First-principles data

Formula	Space group	Method	Mean atomic volume [Å³/atom]
TiAgCu	#107	BEEF-vdW	15.8
Mg2AuAg	#123	optB88-vdW	18.2